{"formula": "TaRh", "sg": "#10", "case": "(0 0 1)-oriented surface, 11.3 Å film", "xc": "HSE", "E_vac − EF [eV]": 4.50}